Relaxed structures from a DFT study of Cd on B's site at the As core of the 90° Shockley partial in BAs (F-43m)

They can include metastable forms and reference structures, such as a clean host or a free molecule. Learned potentials proposed many of the starting structures, and made any amorphous part.

The defect in the dipole's cell (As288B287Cd, charge -1), relaxed in r2SCAN:
576
Lattice="16.5858 -16.6472 0.0114 18.557 16.6472 -0.0169 0 0 13.5337" pbc="T T T"
As 17.33 -14.204 0.03
B 19.241 -13.492 0.027
As 13.275 -11.449 0.014
As 19.154 -11.421 0.017
B 15.232 -10.743 0.019
B 21.072 -10.7 0.011
As 9.28 -8.669 0.013
As 15.203 -8.658 0.013
As 21.046 -8.646 0.007
B 17.163 -7.967 0.013
As 17.186 -5.89 0.013
As 23.002 -5.91 0.001
B 24.951 -5.256 0.014
B 7.258 -5.163 0.008
B 13.268 -5.175 0.009
B 19.152 -5.2 0.009
As 30.676 -3.271 0.007
As 24.998 -3.205 0.031
As 7.192 -3.073 0.004
As 13.347 -3.089 0.011
As 19.239 -3.127 0.011
B 3.22 -2.424 0.028
B 15.362 -2.418 0.012
B 21.21 -2.438 0.003
As 21.397 -0.362 0.004
As 32.365 -0.391 0.004
As 15.58 -0.345 0.028
B 17.568 0.346 0.015
As 29.956 2.349 0.002
As 17.793 2.419 0.013
As 6.49 2.49 0.007
As 12.062 2.548 0.022
B 19.78 3.117 0.012
B 25.765 3.12 0.015
B 31.91 3.112 0.008
B 13.999 3.169 0.007
As 14.077 5.217 0.002
As 19.887 5.193 0.008
As 25.812 5.2 0.025
B 16.021 5.892 0.004
B 21.867 5.884 0.009
B 27.828 5.858 0
As 16.058 7.949 0.003
As 21.903 7.97 0.005
B 12.197 8.625 -0.01
B 17.997 8.654 0.002
B 23.87 8.672 0.004
As 12.195 10.661 -0.007
As 17.984 10.724 0.003
As 23.858 10.764 0
B 14.124 11.339 -0.003
B 19.918 11.433 0.003
As 19.845 13.508 0.008
B 15.961 14.165 0.001
B 26.948 -2.61 0.11
As 3 -0.334 0.077
B 1.01 0.357 0.054
B 6.741 0.396 0.08
B 11.603 0.565 0.298
As 27.308 -0.652 0.591
B 9.95 0.563 0.993
As 9.325 2.539 1.524
B 10.283 -5.12 1.649
As 10.307 -3.004 1.59
As 29.538 -0.596 1.628
B 7.363 5.966 1.64
As 14.397 -14.221 1.712
B 16.326 -13.504 1.716
As 16.233 -11.431 1.709
As 22.04 -11.396 1.693
B 12.249 -10.786 1.705
B 18.171 -10.732 1.707
As 12.235 -8.672 1.697
As 18.139 -8.66 1.703
As 23.934 -8.651 1.675
B 8.288 -7.951 1.706
B 14.212 -7.971 1.706
B 20.082 -7.961 1.7
B 25.878 -8.011 1.689
As 25.884 -5.985 1.696
As 14.233 -5.876 1.707
As 20.103 -5.896 1.7
As 8.292 -5.829 1.696
B 27.831 -5.38 1.727
B 16.218 -5.196 1.706
B 22.052 -5.215 1.694
As 4.246 -3.096 1.72
As 16.302 -3.116 1.711
As 22.122 -3.147 1.699
B 29.736 -2.631 1.708
B 24.073 -2.484 1.709
B 6.202 -2.36 1.731
B 12.391 -2.355 1.684
B 18.293 -2.428 1.705
As 18.481 -0.354 1.716
As 24.212 -0.398 1.698
B 20.476 0.342 1.706
B 33.237 0.34 1.707
B 14.695 0.358 1.727
As 26.711 2.337 1.716
As 14.899 2.432 1.701
As 20.734 2.414 1.704
As 3.638 2.457 1.712
B 28.853 2.967 1.693
B 16.86 3.119 1.703
B 22.764 3.09 1.704
B 5.516 3.196 1.69
B 11.177 3.301 1.682
As 28.819 5.116 1.688
As 16.965 5.189 1.697
As 22.847 5.184 1.702
As 11.204 5.304 1.686
B 13.143 5.924 1.689
B 18.925 5.889 1.697
B 24.838 5.888 1.716
As 13.164 7.958 1.688
As 18.967 7.964 1.695
As 24.866 7.988 1.704
B 15.097 8.638 1.695
B 20.923 8.668 1.695
As 15.086 10.687 1.698
As 20.912 10.75 1.696
B 17.002 11.41 1.694
B 22.864 11.466 1.695
As 16.932 13.478 1.696
B 18.838 14.199 1.697
As 18.623 16.289 1.708
As 27.843 -3.376 1.761
As 12.729 -0.286 1.768
B 3.965 0.379 1.78
As 6.034 -0.263 1.874
B 26.153 0.306 1.862
As 9.847 -0.237 3.029
B 8.348 3.275 3.247
B 9.408 -2.296 3.291
As 8.33 5.295 3.31
As 17.323 -14.205 3.411
B 19.236 -13.492 3.411
As 13.276 -11.453 3.396
As 19.149 -11.426 3.4
B 15.232 -10.747 3.399
B 21.07 -10.721 3.391
As 9.278 -8.677 3.393
As 15.203 -8.663 3.396
As 21.039 -8.664 3.389
B 11.25 -7.952 3.384
B 17.162 -7.971 3.395
B 22.972 -7.981 3.373
As 17.185 -5.894 3.395
As 22.978 -5.939 3.383
As 11.26 -5.833 3.368
B 24.92 -5.311 3.38
B 13.256 -5.161 3.399
B 19.148 -5.203 3.392
B 7.31 -5.101 3.397
As 24.941 -3.284 3.388
As 30.661 -3.236 3.418
As 13.313 -3.066 3.408
As 19.232 -3.13 3.394
As 7.3 -2.967 3.394
B 26.86 -2.623 3.415
B 3.199 -2.427 3.404
B 15.344 -2.412 3.407
B 21.196 -2.444 3.393
As 21.38 -0.368 3.412
As 32.296 -0.39 3.375
As 2.964 -0.338 3.426
As 15.549 -0.339 3.445
B 17.551 0.347 3.419
B 23.358 0.303 3.411
B 30.286 0.292 3.377
B 0.979 0.356 3.412
B 11.79 0.392 3.443
As 17.791 2.42 3.397
As 23.715 2.372 3.419
As 29.963 2.369 3.373
As 12.025 2.476 3.37
As 6.467 2.557 3.396
B 25.8 3.036 3.426
B 13.976 3.131 3.388
B 19.779 3.118 3.392
B 31.918 3.111 3.379
As 14.065 5.193 3.38
As 19.888 5.197 3.389
As 25.831 5.153 3.409
B 27.833 5.844 3.386
B 16.013 5.878 3.387
B 21.869 5.891 3.388
B 10.251 5.959 3.371
As 16.053 7.94 3.385
As 10.255 7.98 3.379
As 21.91 7.982 3.386
B 12.205 8.607 3.389
B 17.992 8.65 3.386
B 23.882 8.7 3.387
As 12.205 10.631 3.399
As 17.979 10.721 3.386
As 23.884 10.802 3.384
B 14.116 11.357 3.397
B 19.911 11.43 3.386
As 19.833 13.505 3.387
B 15.951 14.169 3.389
As 26.591 -0.601 3.586
B 6.925 0.563 3.696
B 8.569 0.557 4.403
As 9.187 2.52 4.926
As 10.295 -3.005 5.041
B 7.369 5.95 5.027
As 14.379 -14.223 5.101
B 16.316 -13.512 5.102
As 16.226 -11.437 5.094
As 22.035 -11.391 5.091
B 12.275 -10.753 5.087
B 18.165 -10.739 5.092
As 12.251 -8.656 5.078
As 18.132 -8.667 5.088
As 23.935 -8.658 5.06
B 8.287 -7.961 5.085
B 14.22 -7.963 5.086
B 20.073 -7.974 5.082
B 25.875 -7.999 5.076
As 25.873 -5.972 5.08
As 14.241 -5.875 5.084
As 20.089 -5.913 5.084
As 8.292 -5.839 5.083
B 27.815 -5.334 5.082
B 16.223 -5.196 5.087
B 22.033 -5.242 5.077
B 10.277 -5.123 5.066
As 27.798 -3.303 5.083
As 22.088 -3.188 5.083
As 4.224 -3.112 5.087
As 16.309 -3.12 5.089
B 24.029 -2.583 5.083
B 29.659 -2.524 5.086
B 6.16 -2.363 5.083
B 12.342 -2.35 5.122
B 18.296 -2.428 5.087
As 24.265 -0.558 5.088
As 18.487 -0.353 5.096
As 29.456 -0.431 5.087
B 20.458 0.347 5.088
B 27.543 0.313 5.081
B 33.189 0.339 5.094
B 3.845 0.374 5.127
As 14.883 2.432 5.092
As 20.721 2.419 5.085
As 26.97 2.356 5.08
As 3.633 2.462 5.092
B 16.855 3.113 5.086
B 22.736 3.105 5.082
B 28.941 3.083 5.08
B 5.518 3.213 5.092
B 11.127 3.17 5.058
As 11.176 5.227 5.059
As 16.962 5.186 5.081
As 22.839 5.19 5.079
As 28.872 5.173 5.075
B 13.126 5.877 5.072
B 18.923 5.885 5.08
B 24.835 5.879 5.076
As 13.159 7.917 5.071
As 18.965 7.961 5.077
As 24.865 7.983 5.074
B 15.093 8.619 5.075
B 20.919 8.663 5.077
As 15.088 10.673 5.075
As 20.907 10.744 5.075
B 17.001 11.409 5.077
B 22.854 11.459 5.072
As 16.935 13.484 5.079
B 18.843 14.199 5.082
As 18.615 16.289 5.093
As 5.798 -0.283 5.175
As 12.498 -0.262 5.244
B 14.578 0.365 5.15
As 8.675 -0.266 6.407
As 26.581 -0.6 6.571
B 26.858 -2.621 6.75
B 9.138 -2.326 6.665
As 23.713 2.372 6.747
B 25.8 3.036 6.735
B 8.345 3.255 6.66
As 25.831 5.153 6.746
As 8.321 5.281 6.714
B 10.249 5.94 6.747
As 12.203 10.627 6.744
As 17.324 -14.206 6.797
B 19.236 -13.496 6.794
As 13.275 -11.45 6.785
As 19.149 -11.427 6.785
B 15.231 -10.744 6.787
B 21.066 -10.708 6.778
As 9.28 -8.676 6.778
As 15.201 -8.66 6.782
As 21.037 -8.658 6.775
B 11.255 -7.963 6.767
B 17.161 -7.969 6.781
B 22.971 -7.978 6.757
As 11.273 -5.855 6.75
As 17.183 -5.893 6.782
As 22.978 -5.938 6.767
B 24.92 -5.31 6.779
B 7.257 -5.162 6.773
B 13.267 -5.177 6.776
B 19.147 -5.204 6.779
As 24.941 -3.284 6.777
As 30.659 -3.238 6.754
As 7.192 -3.072 6.769
As 13.347 -3.09 6.778
As 19.228 -3.13 6.782
B 3.218 -2.423 6.794
B 15.362 -2.419 6.781
B 21.194 -2.444 6.775
As 21.375 -0.368 6.766
As 32.293 -0.391 6.808
As 2.992 -0.335 6.838
As 15.578 -0.345 6.796
B 17.564 0.345 6.785
B 23.353 0.303 6.76
B 30.284 0.292 6.797
B 0.993 0.355 6.811
B 6.742 0.396 6.846
As 17.791 2.418 6.78
As 29.962 2.37 6.79
As 6.489 2.489 6.774
As 12.062 2.547 6.79
B 19.777 3.117 6.778
B 31.917 3.113 6.783
B 13.999 3.167 6.777
As 14.078 5.214 6.772
As 19.885 5.193 6.773
B 27.832 5.844 6.762
B 16.021 5.89 6.771
B 21.864 5.885 6.771
As 16.059 7.947 6.768
As 10.254 7.969 6.75
As 21.902 7.971 6.768
B 12.203 8.602 6.752
B 17.996 8.655 6.768
B 23.867 8.68 6.762
As 17.983 10.725 6.768
As 23.856 10.769 6.762
B 14.114 11.355 6.751
B 19.917 11.434 6.769
As 19.844 13.509 6.773
B 15.949 14.168 6.766
B 11.603 0.565 7.066
B 9.95 0.563 7.761
B 26.153 0.306 8.3
As 9.325 2.539 8.292
As 23.934 -8.651 8.442
B 27.831 -5.379 8.437
B 10.283 -5.12 8.414
As 27.843 -3.375 8.405
As 10.307 -3.004 8.357
As 26.711 2.336 8.445
B 24.838 5.888 8.439
B 7.363 5.966 8.408
As 24.866 7.988 8.444
As 14.397 -14.221 8.487
B 16.326 -13.504 8.487
As 16.233 -11.431 8.478
As 22.04 -11.396 8.46
B 12.249 -10.786 8.475
B 18.171 -10.732 8.475
As 12.235 -8.672 8.466
As 18.139 -8.66 8.472
B 8.288 -7.951 8.467
B 14.212 -7.971 8.474
B 20.082 -7.961 8.468
B 25.878 -8.011 8.458
As 25.884 -5.985 8.46
As 14.233 -5.876 8.475
As 20.103 -5.897 8.47
As 8.292 -5.829 8.46
B 16.218 -5.196 8.475
B 22.052 -5.215 8.461
As 4.246 -3.096 8.486
As 16.302 -3.116 8.481
As 22.122 -3.147 8.466
B 29.735 -2.631 8.464
B 24.073 -2.484 8.456
B 6.202 -2.36 8.497
B 12.391 -2.355 8.451
B 18.293 -2.428 8.478
As 29.539 -0.596 8.546
As 18.48 -0.354 8.486
As 24.212 -0.398 8.471
As 12.729 -0.286 8.536
B 20.476 0.342 8.478
B 33.236 0.34 8.475
B 3.966 0.379 8.541
B 14.695 0.358 8.497
As 14.899 2.432 8.47
As 20.734 2.414 8.467
As 3.638 2.457 8.478
B 28.853 2.968 8.467
B 16.86 3.119 8.471
B 22.763 3.09 8.462
B 5.516 3.196 8.457
B 11.177 3.301 8.451
As 28.819 5.116 8.462
As 16.965 5.189 8.464
As 22.847 5.184 8.457
As 11.204 5.303 8.456
B 13.143 5.924 8.459
B 18.924 5.889 8.463
As 13.164 7.958 8.457
As 18.967 7.964 8.461
B 15.097 8.638 8.455
B 20.923 8.668 8.46
As 15.086 10.687 8.451
As 20.912 10.75 8.461
B 17.002 11.41 8.458
B 22.864 11.466 8.46
As 16.932 13.478 8.457
B 18.838 14.199 8.461
As 18.623 16.289 8.47
As 6.034 -0.263 8.637
As 27.307 -0.652 9.574
As 9.846 -0.238 9.797
B 8.348 3.277 10.015
B 22.985 -7.961 10.14
As 23.002 -5.911 10.149
As 11.26 -5.83 10.135
B 24.951 -5.258 10.145
As 24.998 -3.206 10.133
B 26.947 -2.61 10.055
B 9.408 -2.297 10.058
As 12.025 2.476 10.138
B 25.765 3.12 10.146
As 25.812 5.199 10.129
As 8.331 5.298 10.078
B 21.872 5.891 10.15
B 27.828 5.857 10.148
B 10.252 5.964 10.14
As 16.053 7.942 10.149
As 10.255 7.988 10.147
As 21.911 7.981 10.149
B 23.885 8.69 10.145
As 12.197 10.665 10.149
As 23.886 10.797 10.147
As 17.329 -14.203 10.178
B 19.241 -13.488 10.177
As 13.276 -11.452 10.167
As 19.153 -11.42 10.167
B 15.232 -10.745 10.167
B 21.076 -10.713 10.159
As 9.278 -8.669 10.158
As 15.204 -8.662 10.164
As 21.049 -8.652 10.156
B 17.164 -7.969 10.163
B 11.25 -7.946 10.151
As 17.189 -5.892 10.163
B 13.256 -5.159 10.166
B 19.153 -5.2 10.162
B 7.31 -5.103 10.162
As 30.678 -3.27 10.165
As 13.314 -3.065 10.176
As 19.242 -3.127 10.166
As 7.3 -2.968 10.16
B 3.201 -2.428 10.17
B 15.344 -2.411 10.176
B 21.213 -2.438 10.165
As 21.4 -0.362 10.172
As 32.368 -0.39 10.179
As 2.973 -0.337 10.187
As 15.551 -0.338 10.214
B 17.554 0.349 10.189
B 23.392 0.312 10.195
B 30.397 0.266 10.188
B 0.996 0.357 10.17
B 11.79 0.392 10.211
As 29.956 2.348 10.161
As 17.793 2.421 10.164
As 23.716 2.393 10.175
As 6.468 2.559 10.162
B 13.975 3.133 10.157
B 19.782 3.119 10.158
B 31.911 3.11 10.154
As 14.065 5.197 10.15
As 19.89 5.197 10.154
B 16.014 5.88 10.153
B 12.198 8.631 10.151
B 17.992 8.649 10.152
As 17.979 10.72 10.15
B 14.126 11.341 10.152
B 19.912 11.429 10.151
As 19.835 13.504 10.152
B 15.964 14.166 10.153
B 6.924 0.564 10.462
B 8.569 0.557 11.17
As 9.187 2.521 11.693
As 12.254 -8.646 11.845
As 23.943 -8.644 11.827
B 20.081 -7.964 11.849
B 25.881 -7.976 11.843
As 25.886 -5.939 11.847
B 27.818 -5.283 11.849
B 22.052 -5.222 11.844
B 10.277 -5.122 11.833
As 22.133 -3.17 11.85
As 10.294 -3.004 11.808
B 24.083 -2.52 11.85
Cd 26.851 0.191 11.849
As 26.851 2.629 11.848
B 22.737 3.113 11.849
B 28.911 3.102 11.847
B 11.127 3.172 11.825
As 11.176 5.23 11.826
As 16.963 5.188 11.847
As 22.839 5.195 11.846
As 28.876 5.19 11.842
B 13.122 5.889 11.839
B 18.926 5.885 11.847
B 24.832 5.884 11.843
B 7.373 5.96 11.794
As 13.152 7.936 11.838
As 18.966 7.961 11.844
As 24.865 7.985 11.841
B 15.093 8.618 11.842
B 20.922 8.661 11.843
As 15.089 10.667 11.842
As 20.908 10.742 11.842
B 17.003 11.403 11.844
B 22.857 11.453 11.839
As 16.94 13.475 11.845
B 18.849 14.198 11.848
As 14.392 -14.225 11.868
B 16.323 -13.506 11.869
As 16.231 -11.433 11.861
As 22.04 -11.384 11.858
B 12.277 -10.737 11.854
B 18.17 -10.732 11.859
As 18.139 -8.661 11.855
B 8.286 -7.958 11.852
B 14.223 -7.956 11.853
As 14.243 -5.871 11.851
As 20.104 -5.902 11.851
As 8.291 -5.837 11.85
B 16.225 -5.194 11.854
As 27.828 -3.236 11.85
As 4.226 -3.115 11.853
As 16.313 -3.118 11.856
B 29.743 -2.578 11.853
B 6.16 -2.364 11.85
B 18.301 -2.426 11.854
B 12.342 -2.349 11.889
As 24.302 -0.5 11.852
As 29.576 -0.545 11.854
As 18.497 -0.352 11.863
As 5.799 -0.283 11.942
B 20.475 0.348 11.855
B 33.274 0.34 11.861
B 3.847 0.376 11.893
B 14.579 0.366 11.917
As 14.884 2.433 11.859
As 20.725 2.421 11.852
As 3.636 2.465 11.859
B 16.857 3.115 11.853
B 5.521 3.218 11.859
As 18.661 16.293 11.86
As 12.498 -0.262 12.011
As 8.674 -0.265 13.174
B 9.138 -2.326 13.432
B 8.345 3.257 13.426
B 11.255 -7.958 13.534
B 22.984 -7.959 13.524
As 11.274 -5.852 13.517
B 23.39 0.312 13.51
B 30.396 0.266 13.521
As 23.715 2.393 13.523
As 8.322 5.284 13.48
B 10.25 5.945 13.512
As 10.254 7.976 13.515
